Computed values

rev-vdW-DF2 run on TaI₄* → TaI₃* + I* on the Si-terminated TaSi₂(101̄2) surface finished: Ta-I bond length in the transition state (breaking bond) = 3.49 Å, imaginary frequency of the transition state (magnitude, rigid slab) = 14 cm^-1, net QTAIM charge on the adsorbate in the transition state = -0.59 e, ΔE_ZPE‡ for the forward reaction = 0.00 eV